1. (101) surface of α-cristobalite SiO2 with 4.9 Q³ silanols/nm², gain peak (mostly the O-H stretch of weakly hydrogen-bonded OH bonded to Si) in the infrared difference spectrum (after less before, reacting groups only, field normal to the surface, 20 cm-1 line width) of the step O-SiMe3* + WF6 → O-WF5* + SiMe3F (earlier: SiMe3(NMe2) binds at O-H and loses NMe2 as HNMe2), 1.6 nm² supercell: r²SCAN+rVV10 (remark: not checked against measurements; the product may have lower forms) infrared intensity gained (per cell, as that of one line of the same height) 61 km/mol